DFT results

- Co5NbTi4 (P4/mmm): DFT-PBEsol (remark: doubtful) DOS within ~0.2 eV of E_F 0.947 states/eV per atom
- Fe3PtPd3Ni5 (Pm), neutral Ni-on-Pd antisite (next to 4 Fe, 3 Ni, 3 Pd and 2 Pt), 24-atom cell: DFT-PBEsol DOS within ~0.4 eV of E_F 0.924 states/eV per atom, near-E_F spin polarization -58.78 %, net spin magnetization integrated over the cell 27.82 Bohr magnetons, maximum site-projected spin moment 3.090 Bohr magnetons
- AlSiP3 (Pnma), (100) surface, 8.8 Å film: HSEsol (remark: doubtful: the cells may differ in a second way, such as a distortion that only some of them made, so their differences needn't come from the stated change) computed energy band gap 1.05 eV
- ZrMoN2 (P-6m2), P substituting for N (next to 3 Mo and 2 Zr), 1 in 16: rMS-RPBEl DOS within ~0.4 eV of E_F 0.420 states/eV per atom
- (110)-oriented Al4Ni5Sc surface (P4/mmm), 4.1 Å film: DFT-HSE06 electron work function 4.35 eV
- Pt9TaY2 (P4/mmm), neutral Vac_Pt (site 2 of 4), 24-atom cell, from the pure elements: DFT-PBEsol E_form 1.61 eV
- (0001)-oriented Zn3Mo surface (P63/mmc), 11.1 Å film: SG4 (remark: doubtful: it includes the strain energy of another functional's geometry) γ_surf 1.94 J/m²
- BiAg3Rb2CsSb (R3m): DFT-r2SCAN compression modulus 18 GPa
- Au3BaSi (I4mm): DFT-r2SCAN DOS within ~0.4 eV of E_F 0.398 states/eV per atom
- Li2MgIn (Fm-3m), (110) surface, 7.0 Å film: DFT-PBEsol DOS within ~0.2 eV of E_F 0.453 states/eV per atom
- Sn2YCa (P4/mmm), As_Sn, 1 in 16: DFT-r2SCAN substitutional energy -0.55 eV
- ZrSc3O (Cm), neutral Vac_Zr (13-fold site), 30-atom cell: HSEsol DOS within ~0.4 eV of E_F 0.735 states/eV per atom